Calculated properties

Co3Ga, (100) film, about 7 Å thick / v2-sregTM / vacuum work function: 4.6 eV
monoclinic In₈P₅As₃ (Cm), gallium incorporated on the indium sublattice (site 4 of 6), x_Ga = 12.5% / r²SCAN+D3(BJ) / calculated widest DOS gap near the Fermi level E_F: 0.701 eV / calculated HOMO-LUMO gap: 0.701 eV
tetragonal BaMgCu (P4/nmm), neutral magnesium vacancy, cell size N_atoms = 24 / HLE17 / N(E) within ~0.4 eV of E_F: 0.776 states/eV per atom
hexagonal NbMnAs (P-62m), (10-10) slab, 22.3 Å thick / PBEsol (remark: not the ground state; doubtful) / average nearest-neighbour interatomic distance: 2.477 Å / extent of the slab's atomic coordinates along the surface normal: 20.79 Å / shortest interatomic distance: 2.354 Å